* H interstitial in 4:1:1 (In:Sn:Zn) amorphous In-Sn-Zn oxide, avg. over sites: DD-PBE0 + transition-state theory with r2SCAN prefactors (remark: a learned potential made the glass; not checked against measurements; only 5 of 18 sites gave a value; in r2SCAN it would probably ionise first at some sites; a larger cell would probably lower r2SCAN's barrier at most sites) base-10 logarithm of the transition-state-theory rate (per second) for metal-bound H to hydroxyl conversion over the lowest barrier, q = -1, 100 °C 3.4, base-10 logarithm of the transition-state-theory rate (per second) for metal-bound H to hydroxyl conversion over the lowest barrier, q = -1, 250 °C 6.3, base-10 logarithm of the transition-state-theory rate (per second) for metal-bound H to hydroxyl conversion over the lowest barrier, q = -1, 400 °C 8.0
* oxygen vacancy (V_O) in low-density amorphous InGaZnO4 (ρ = 4.75 g/cm³), avg. over sites: HISS + transition-state theory with r2SCAN prefactors (remark: a learned potential made the glass; not checked against measurements) log10 of the vacancy hop rate (s⁻¹), lowest-barrier hop, charge state +2, 100 °C 2.2, log10 of the vacancy hop rate (s⁻¹), lowest-barrier hop, charge state +2, 250 °C 5.3, log10 of the vacancy hop rate (s⁻¹), lowest-barrier hop, charge state +2, 400 °C 7.0
* F interstitial in 1:4:1 (In:Ga:Zn) amorphous In-Ga-Zn oxide, avg. over sites: HISS + transition-state theory with r2SCAN prefactors (remark: a learned potential made the glass; not checked against measurements; a lower hop is often missed; one hop doesn't show how mobile it is) log₁₀ of the minimum-barrier F site-to-site hop rate (per s), charge -1, at 100 °C -2.8, log₁₀ of the minimum-barrier F site-to-site hop rate (per s), charge -1, at 250 °C 1.7, log₁₀ of the minimum-barrier F site-to-site hop rate (per s), charge -1, at 400 °C 4.2
* O-vacancy defect in a-In-Sn-Zn-O of metal composition In:Sn:Zn = 1:1:1 (atomic), avg. over sites: HISS + transition-state theory with r2SCAN prefactors (remark: a learned potential made the glass; not checked against measurements; only 9 of 24 sites gave a value; in r2SCAN it would probably ionise first at most sites; a larger cell would probably lower r2SCAN's barrier at most sites) log10 of the vacancy hop rate (s⁻¹), lowest-barrier hop, charge state 0, 100 °C -11.0, log10 of the vacancy hop rate (s⁻¹), lowest-barrier hop, charge state 0, 250 °C -3.9, log10 of the vacancy hop rate (s⁻¹), lowest-barrier hop, charge state 0, 400 °C 0.1
* interstitial H in amorphous In-Ga-Zn oxide (In:Ga:Zn = 2:1:3), mean over sites: DD-PBE0 + transition-state theory with r2SCAN prefactors (remark: a learned potential made the glass; not checked against measurements; only 11 of 28 sites gave a value; in r2SCAN it would probably ionise first at some sites; a larger cell would probably lower r2SCAN's barrier at most sites) base-10 logarithm of the transition-state-theory rate (per second) for metal-bound H to hydroxyl conversion over the lowest barrier, q = -1, 100 °C 0.2
* O interstitial in 1:2:1 (In:Ga:Zn) amorphous In-Ga-Zn oxide, avg. over sites: HISS + transition-state theory with r2SCAN prefactors (remark: a learned potential made the glass; not checked against measurements; it may sooner change its charge at some sites; a lower hop is often missed) decimal logarithm of the per-second rate at which the extra oxide ion moves on over the lowest barrier, charge -2, at 100 °C -0.3, decimal logarithm of the per-second rate at which the extra oxide ion moves on over the lowest barrier, charge -2, at 250 °C 3.6, decimal logarithm of the per-second rate at which the extra oxide ion moves on over the lowest barrier, charge -2, at 400 °C 5.7